According to DFT (r2SCAN), wurtzite BeS (space group P63mc) (at 8 GPa) has a calculated smallest valence-to-conduction band gap at the same k-point of 5.666 eV.
At the DFT (r2SCAN) level, Zr3MoCN3 (space group Amm2) shows an atomic volume of 11.8 A^3/atom.
At the DFT (PBEsol) level, CdHg2Se3 (space group Cmc21) shows an incompressibility of 51 GPa.
According to DFT (PBEsol), SnGe2 (space group P-3m1) (-0.5% equibiaxial strain in (0001)) has a mean density of states in a window of roughly ±0.2 eV centred on EF of 0.057 states/eV per atom, a strain energy of 0.519 meV atom⁻¹ and a mean biaxial stress (tension positive) of -0.646 GPa.